First-principles data

DFT (LDA) gives a (010)-oriented Ga3AlSeTe5 surface (Cm, monoclinic) (t_film = 4.1 Å) (remark: doubtful: it includes the strain energy of another functional's geometry) a surface energy of 0.35 J/m².

HISS gives the (10-11) facet of geikielite (magnesium titanate) (R-3, rhombohedral) (t_film = 8.3 Å) an ionization potential of 7.86 eV.

DFT (r2SCAN) gives a (010)-oriented ReFeP surface (Pnma, orthorhombic) (t_film = 5.6 Å) (remark: doubtful) a work function of 4.90 eV.

DFT (LDA) predicts that a (110)-oriented Zr2Ag3 surface (I4/mmm, tetragonal) (t_film = 4.7 Å) (remark: doubtful: it includes the strain energy of another functional's geometry) has a surface energy of 1.59 J/m².

r2SCAN+SOC gives a neutral vacancy on the B sublattice in Sc2Ir5B2Si (P4/mbm, tetragonal) (40 atoms per supercell) a density of states within about 0.4 eV of the Fermi level of 0.240 states/eV per atom.

DFT (r2SCAN) predicts that a (100)-oriented Cd4FeOSe4 surface (I-4, tetragonal) (t_film = 13.6 Å) has a mean distance to the nearest neighbour of 2.322 Å, a distance between the film's outermost nuclei of 13.31 Å and a shortest distance between two atoms of 2.059 Å.

PBE0 gives Hf16AgAu15In16 (I-43m, cubic) a calculated widest gap near the Fermi level of 1.203 eV and a calculated gap between filled and empty levels of 1.203 eV.

HISS gives a (11-20)-oriented MgPt2Ga surface (P63/mmc, hexagonal) (t_film = 10.6 Å) a work function of 4.67 eV.